Computed values

DD-PBE0 on HSE06 geometries predicts that N on O's site next to interstitial Cu in alpha-Al2O3 (R-3c) (charge +3, spin 3/2, about C1 symmetry) has a total spin population on the Al atoms of 0.02 electrons, a total spin population on the Cu atoms of 0.98 electrons, a total spin population on the N atoms of 1.09 electrons and a total spin population on the O atoms of 0.92 electrons.